Computed values

Q: What does LAK give for LiRh3 [Imm2, #44] (remark: not checked against measurements)?
A: The resistivity–mean free path product for transport along a, constant-λ approximation is 4.62 ×10⁻¹⁶ Ω m², the ρ₀λ product along b (constant mean free path approximation) is 10.4 ×10⁻¹⁶ Ω m², the product of bulk resistivity and electron mean free path for current along c, with constant mean free path is 6.66 ×10⁻¹⁶ Ω m² and the direction-averaged ρ₀λ product (constant mean free path approximation) is 6.49 ×10⁻¹⁶ Ω m².

Q: What does GGA-PBEsol give for Lu2Au2In [P4/mbm] (remark: not checked against measurements; the phonons aren't converged; the lattice has imaginary phonons at 295 K in one or more functionals)?
A: The resistivity–mean free path product for transport along a, constant-λ approximation is 26.1 ×10⁻¹⁶ Ω m², the product of bulk resistivity and electron mean free path for current along c, with constant mean free path is 8.92 ×10⁻¹⁶ Ω m² and the direction-averaged ρ₀λ product (constant mean free path approximation) is 15.9 ×10⁻¹⁶ Ω m².

Q: What does r2SCAN + spin-orbit coupling give for Nb3B4 [Immm, #71] (remark: not checked against measurements)?
A: The resistivity–mean free path product for transport along a, constant-λ approximation is 8.79 ×10⁻¹⁶ Ω m², the ρ₀λ product along b (constant mean free path approximation) is 11.0 ×10⁻¹⁶ Ω m², the product of bulk resistivity and electron mean free path for current along c, with constant mean free path is 12.6 ×10⁻¹⁶ Ω m² and the direction-averaged ρ₀λ product (constant mean free path approximation) is 10.6 ×10⁻¹⁶ Ω m².